First-principles data

tetragonal Al2MoO6 (P4_2/mnm, tetragonal), Mg_Al, at the defect's most favorable μ limit
functional: r2SCAN with HSE06 band edges
remark: further charges may be stable
defect formation energy E^f for a mid-gap Fermi level: 1.11 eV

triclinic ordered Ga1.75Al0.25O3 (P-1, triclinic), Mg_Al, at the defect's most favorable μ limit
functional: r2SCAN with HSE06 band edges
remark: further charges may be stable
defect formation energy E^f for a mid-gap Fermi level: 1.10 eV